Simulation summary

* W4SSe6Te [Cm], -2.25% biaxial strain in the (100) plane, other dimensions held: r2SCAN+D3(BJ) theoretical band gap 1.04 eV
* calcite-type FeBO3 [R-3c]: LAK theoretical band gap 2.05 eV